Q: What does DFT (r2SCAN) give for MoCo<sub>2</sub>B<sub>4</sub> (Immm, #71)?
A: The plasma frequency along the a axis is 3.8 eV, the ħω_p,b is 4.6 eV and the c-axis plasma frequency is 3.3 eV.

Task: estimate the r²SCAN+rVV10 result for rock-salt rubidium bromide.
Answer: maximum phonon frequency 130 cm^-1, highest LO phonon frequency at Γ 130 cm^-1, DOS-weighted average phonon frequency ω<sub>av</sub> 74 cm^-1, T<sub>D</sub> derived from the average phonon frequency 142 K, max. phononic bandgap width 0 cm^-1 and vibrational energy at 0 K 13.7 meV/atom
Experimentally, it has a zone-centre LO phonon of 127 cm⁻¹ (infrared reflectivity oscillator fit) and a Debye temperature of 131 K (calorimetric, low-temperature limit).